Computed values

Task: estimate the r2SCAN result for a N-for-S substitution (N_S) (site 8 of 9) in a sheet of Mo₃S₉SeW₂ (x_N = 5.56%) (remark: doubtful).
Answer: work function 5.6 eV

Task: estimate the HSE06 result for a neutral As-on-Se antisite defect (As_Se) in a sheet of AsClSe (periodic cell with 36 atoms).
Answer: work function 6.0 eV

Q: What does r2SCAN+SOC give for the (101) surface of Pd4As (space group P-421c) (7.6 Å film)?
A: The work function is 4.5 eV.

Task: estimate the LDA result for the (010) surface of V3WRu2 (space group Cmmm) (12.7 Å film).
Answer: work function 5.0 eV

Q: What does PBEsol give for a (001)-oriented slab of CTh (t ≈ 8 Å, outermost Th atoms replaced with Zr)?
A: The work function is 4.2 eV.

Q: What does AM05 give for the (100) facet of Fe₂LaNP (space group Cmcm) (5.6-Å-thick slab)?
A: The work function is 3.3 eV.

Q: What does PBEsol give for the (110) facet of B2 AsNp (14.6-Å-thick slab)?
A: The work function is 3.8 eV.

Task: estimate the vdW-DF3-opt1 result for the (110) facet of CrMoTa₄ (space group P4/mmm) (11.2-Å-thick slab).
Answer: work function 4.8 eV

Q: What does HSE06 give for the (100) facet of In₃Mg₂Y (space group Cmmm) (4.5-Å-thick slab)?
A: The work function is 3.5 eV.

Task: estimate the HSEsol result for the (10-10) surface of V3Cr3Ge2 (space group R32) (7.5 Å film).
Answer: work function 4.3 eV

Q: What does mBEEF give for a (001)-oriented slab of AgAuIn (t ≈ 9 Å, outermost Au atoms replaced with Cu) (remark: doubtful)?
A: The work function is 4.3 eV.

Task: estimate the PBEsol result for the (010) surface of ZrNbSi (space group Pnma) (7.2 Å film).
Answer: work function 3.6 eV